| compound | space group | functional | hole mass (along b) [m_e] | hole mass (at 3° from a) [m_e] |
|---|---|---|---|---|
| C12H15BrN2O2 | #11 | r2SCAN+rVV10 | 3.0 | 20 |